[DFT-PBE] hawleyite (CdS): unit-cell edge length a = 5.916 Å, ρ_calc = 4.635 g/cm³, average nearest-neighbour interatomic distance = 2.562 Å, shortest bond length from S to its first coordination sphere = 2.562 Å, longest S bond length in the first coordination shell = 2.562 Å [measured: a = 5.833 Å (zincblende), density = 4.82 g/cm³ (cubic)]
[DFT-PBEsol] Ti₂TaHfSi₄ in Pmmm, -1% biaxial strain parallel to (001): unit-cell edge length a = 3.600 Å, cell parameter along the b axis = 4.373 Å, lattice parameter c = 7.647 Å, ρ_calc = 7.829 g/cm³, average nearest-neighbour interatomic distance = 2.613 Å, shortest bond length from Hf to its first coordination sphere = 2.652 Å